Nb6AsP5 (space group C2, #5) by PBE => E_f -0.97 eV/atom